{"compound": "HfZr2TiSe8", "space_group": "R3m", "system": "at 6 GPa", "method": "PBEsol", "volume change [%]": -6.245}